Calculated properties

Calculations on a sulfur atom occupying an oxygen lattice site (S$_{\mathrm{O}}$) (6-fold site) in tetragonal BaLaFeNbO$_{6}$ in I$\bar{4}$, #82 (1 in every 24 substituted) with PBEsol yield a substitution energy of 3.41 eV.